Sc5MoN6 (C2/m), (010) surface, 9.3 Å film; HSE06 (remark: doubtful: it includes the strain energy of another functional's geometry); surface energy: 2.62 J/m²